Simulation summary

gaseous Hf(allyl)(NMe2)3⁻ (doublet, anion of: (allyl)tris(dimethylamido)hafnium) was studied in ωB97X-D3(BJ), where its charge on the Hf atom from Hirshfeld population analysis (HPA) equals 0.64 e, its Hirshfeld charge of the allyl group equals -0.61 e, its minimum Hirshfeld charge of any NMe2 ligand equals -0.36 e, its highest sum of Hirshfeld atomic charges within one dimethylamido ligand equals -0.31 e, its net Hirshfeld spin population at the Hf site equals 0.28 and its Hirshfeld spin population on the allyl ligand equals 0.63.